At the r2SCAN+rVV10 level, HfCp2Me2 adsorbed on bare Co(0001) (adsorbed as the whole molecule, 1.19 per square nanometre) shows a shortest bond from adsorbate C to surface Co of 2.21 Å, a largest change in d(Hf–C) from the free to the adsorbed molecule of 0.145 Å and a largest change in d(C–H) from the free to the adsorbed molecule of 0.034 Å.